DFT results

compound; space group; case; functional; remark; result
Mn5ZrHf4; P4/mmm, tetragonal; antiferromagnetic order between adjacent (100) planes; GGA-PBEsol; doubtful; density of states within about 0.4 eV of the Fermi energy 1.416 states/eV per atom
Mo2HfS8; C2/m, monoclinic; -; r²SCAN+rVV10; -; density of states within about 0.4 eV of the Fermi energy 0.181 states/eV per atom
Au4ScAs2; P42/mnm, tetragonal; -; HSE12s; -; density of states within about 0.4 eV of the Fermi energy 0.260 states/eV per atom
NpSi2; C2/c, monoclinic; biaxially strained by +1% in the (010) plane; GGA-PBEsol; -; "density of states within about 0.4 eV of the Fermi energy 1.845 states/eV per atom; largest local magnetic moment (spin contribution) 3.332 Bohr magnetons; strain energy Es 3.199 meV atom⁻¹; mean in-plane stress σ∥ (positive = tensile) 2.888 GPa"
Mo3NbSe6Te2; P3m1, trigonal; biaxially strained by -1.6% in the (0001) plane; HSE06+D3(BJ); doubtful: the average over energy may be far from the value at the Fermi level itself, and can even change the other way; density of states within about 0.4 eV of the Fermi energy 0.209 states/eV per atom
PdNbSi; Pnma, orthorhombic; -1% uniaxial deformation along [100]; GGA-PBEsol; -; "density of states within about 0.4 eV of the Fermi energy 0.577 states/eV per atom; strain energy Es 0.934 meV atom⁻¹; axial stress under uniaxial loading (tensile positive) -1.976 GPa"
Sn3Cd2CuO6; P4mm, tetragonal; -; DFT-LDA; -; density of states within about 0.4 eV of the Fermi energy 0.166 states/eV per atom
TaSn2PtS8; P2/m; +1% biaxial strain in the (001) plane, other dimensions held; rev-vdW-DF2; doubtful: the average over energy may be far from the value at the Fermi level itself, and can even change the other way; density of states within about 0.4 eV of the Fermi energy 0.248 states/eV per atom
Al2Cr; Pnma, orthorhombic; antiferromagnetic order between adjacent (010) planes; SOGGA; -; "density of states within about 0.4 eV of the Fermi energy 0.655 states/eV per atom; largest local magnetic moment (spin contribution) 1.719 Bohr magnetons; total energy with respect to the ferromagnetically initialized calculation 22.61 meV per Cr atom"
InNi5; Cmmm, orthorhombic; antiferromagnetic order between adjacent (100) planes; r²SCAN-L; -; "density of states within about 0.4 eV of the Fermi energy 1.524 states/eV per atom; largest local magnetic moment (spin contribution) 0.152 Bohr magnetons"
BiSb3Se3; R-3m, rhombohedral; cell parameters taken from BiSb3Te3; r²SCAN+rVV10; -; density of states within about 0.4 eV of the Fermi energy 0.123 states/eV per atom
GaIn2As3; C2/m, monoclinic; biaxially strained by +2% in the (001) plane; vdW-DF-cx; -; density of states within about 0.4 eV of the Fermi energy 0.328 states/eV per atom